First-principles data

Q: What does r²SCAN give for cadmium replacing aluminum in monoclinic ScAl7N8 (space group Cm) (chemically ordered alloy, 2a site, 4 N neighbors, mean bond length 1.91 Å)?
A: The nearest-neighbor Cd-N distance (charge state 0) is 2.17 angstrom, the displacement of Cd from the lattice site in charge state 0 is 0.13 angstrom, the nearest-neighbor Cd-N distance (charge state -1) is 2.18 angstrom and the displacement of Cd from the lattice site in charge state -1 is 0.08 angstrom.

Q: What does HSE give for cadmium replacing aluminum in monoclinic Al7BN8 (space group Cm) (ordered compound, not a random alloy, Wyckoff site 4b, 4 × N at d_avg = 1.90 Å) (remark: this charge state isn't settled)?
A: The nearest-neighbor Cd-N distance (charge state +3) is 2.02 angstrom, the displacement of Cd from the lattice site in charge state +3 is 0.34 angstrom, the nearest-neighbor Cd-N distance (charge state +2) is 2.04 angstrom, the displacement of Cd from the lattice site in charge state +2 is 0.39 angstrom, the nearest-neighbor Cd-N distance (charge state -1) is 2.13 angstrom and the displacement of Cd from the lattice site in charge state -1 is 0.06 angstrom.